First-principles data

Within HSE06, K2Sn4Se5S3 (P1) is found to have a density ρ of 3.792 g/cm^3, a mean distance to the closest neighbouring atom of 2.575 Å, an a-axis length of 6.550 Å, a length of lattice vector b of 7.439 Å, a cell parameter along the c axis of 9.965 Å and an avg. NN distance (Se) of 2.522 Å.
the (1 1 0) SnGa₈ surface (I4/mmm, #139) (6.1 Å thick layer) was studied in r2SCAN (remark: doubtful), where its mean density of states in a window of roughly ±0.2 eV centred on EF equals 0.374 states/eV per atom.
TaMgCaN₃ (P2₁/m, #11) was studied in HSE06, where its closest atom–atom distance equals 1.935 Å.
the (1 0 0) TlSe-type In₀.₅Ga₀.₅Te surface (8.3 Å thick layer) was studied in r2SCAN, where its surface energy per unit area equals 0.16 J/m^2.
Within r2SCAN+rVV10, the (0 0 1) Ni₅Pt₆P surface (Immm, #71) (11.5 Å thick layer) is found to have a net magnetization of 0.48 μB per atom.
A neutral P interstitial in Sr4PtPd5P6 (Immm) (32-atom cell) was studied in r2SCAN, where its greatest distance moved by any host atom equals 0.611 Å.
An aluminum atom occupying a zinc lattice site in ZnAuGe (F4̄3m, #216) (substitution level 1/8) was studied in HSE06, where its mean density of states in a window of roughly ±0.4 eV centred on EF equals 0.241 states/eV per atom.
the (0 0 1) Al₈Ga₂V surface (P1̄, #2) (6.9 Å thick layer) was studied in PBEsol, where its mean density of states in a window of roughly ±0.2 eV centred on EF equals 0.554 states/eV per atom.
Al substituting for Ge (site 1 of 8) in TaNb2MoGe8 (Pm) (1 in 16) was studied in PBEsol, where its mean density of states in a window of roughly ±0.4 eV centred on EF equals 0.532 states/eV per atom.
A neutral silver-on-yttrium antisite in ZnCuAgY₃Mg₃ (P6̄, #174) (27-atom supercell) was studied in HISS, where its mean density of states in a window of roughly ±0.4 eV centred on EF equals 0.608 states/eV per atom.
the (1 1 0) FeRuP₄ surface (P2/m, #10) (4.9 Å thick layer) was studied in r2SCAN+rVV10, where its surface energy per unit area equals 1.19 J/m^2.
Within PBEsol, the (1 1 0) BiFeBa₂O₆ surface (Fm3̄m, #225) (11.7 Å thick layer) (remark: not the ground state) is found to have an electron affinity χ of 4.41 eV.
the (0 1 0) Ga₄BNP₄ surface (Cm, #8) (5.4 Å thick layer) was studied in PBEsol, where its electron affinity χ equals 5.06 eV.
Within HSE06, the (0 1 0) Cd₃MgSSe₃ surface (Cm, #8) (10.6 Å thick layer) is found to have an electron affinity χ of 3.84 eV.
Within PBEsol, Y substituting for Pd (next to 5 Pd and 5 Ti) in Ti3Pd5 (P4/mmm) (1 in 20) is found to have a mean density of states in a window of roughly ±0.4 eV centred on EF of 0.829 states/eV per atom.
Cd substituting for Ga (next to 6 Mg and 3 Sc) in MgScGa (P31m) (1 in 9) was studied in MACE-MPA-0 (machine-learned potential), where its energy of substitution equals 0.73 eV.